Calculated properties

Bi2Sb2Se3 (space group R-3m) was studied in r²SCAN with spin-orbit coupling, where its E_inv (r2SCAN, negative for inverted bands) equals -1.20 eV. Within r²SCAN with spin-orbit coupling, Sn6Sr (space group #166) is found to have an E_inv (r2SCAN, negative for inverted bands) of -0.01 eV. Within r²SCAN with spin-orbit coupling, PbHg2Se2 (space group C2/m) is found to have an E_inv (r2SCAN, negative for inverted bands) of -0.03 eV. Within r²SCAN with spin-orbit coupling, HgSb2 (space group #98) is found to have an E_inv (r2SCAN, negative for inverted bands) of -0.60 eV. Bi2InCdNa (space group #10) was studied in r²SCAN with spin-orbit coupling, where its E_inv (r2SCAN, negative for inverted bands) equals -0.88 eV. Ga6HgGeAs8 (space group #216) was studied in r²SCAN with spin-orbit coupling, where its E_inv (r2SCAN, negative for inverted bands) equals -0.84 eV. Within r²SCAN with spin-orbit coupling, Ag2Bi4Se7 (space group R-3m) is found to have an E_inv (r2SCAN, negative for inverted bands) of -0.22 eV. Within r²SCAN with spin-orbit coupling, Al4AgGeSb3 (space group #215) is found to have an E_inv (r2SCAN, negative for inverted bands) of -0.85 eV. HgPtCa2As2 (space group #59) was studied in r²SCAN with spin-orbit coupling, where its E_inv (r2SCAN, negative for inverted bands) equals -0.22 eV. SnGaTe (space group #166) was studied in r²SCAN with spin-orbit coupling, where its E_inv (r2SCAN, negative for inverted bands) equals -0.53 eV. Within r²SCAN with spin-orbit coupling, Ti2HfSe4 (space group #58) is found to have an E_inv (r2SCAN, negative for inverted bands) of -0.55 eV. HfRuB2 (space group Pnma) was studied in r²SCAN with spin-orbit coupling, where its E_inv (r2SCAN, negative for inverted bands) equals 0.31 eV.